Simulation summary

diamond cubic Si, Li–In complex (Li<sub>i</sub>–In<sub>Si</sub>) by HSE06 (remark: shallow levels aren't counted) -> only stable charge 0 e